First-principles data

At the PBEsol level, the (111) surface plane of Pd3Gd (Pm-3m, cubic) (7.1 Å thick layer) shows a calculated band gap E_g of 0.00 eV.
According to PBEsol, the (001) surface plane of BiRbO2 (C2/c, monoclinic) (7.6 Å thick layer) has a calculated band gap E_g of 1.94 eV.
According to PBE, NbHf2N3 (Immm, orthorhombic) has a calculated band gap E_g of 0.00 eV.
At the AM05 level, the (11-20) surface plane of NbTaSc2N4 (P-6m2, hexagonal) (7.7 Å thick layer) shows a calculated band gap E_g of 0.00 eV.
At the LDA level, the (11-20) surface plane of NaKGe7 (P3m1, trigonal) (9.4 Å thick layer) (remark: doubtful: the gap is so narrow that the bands may be crossed or inverted) shows a calculated band gap E_g of 0.03 eV.
At the GLLB-SC level, the (010) surface plane of AlGa2As3 (Imm2, orthorhombic) (12.2 Å thick layer) shows a calculated band gap E_g of 1.85 eV.
According to LDA, the (11-20) surface plane of ZnMnSe2 (P3m1, trigonal) (8.1 Å thick layer) has a calculated band gap E_g of 0.60 eV.
At the RPBE level, the (001) surface plane of SnGeO4 (P21/c, monoclinic) (4.9 Å thick layer) shows a calculated band gap E_g of 1.10 eV.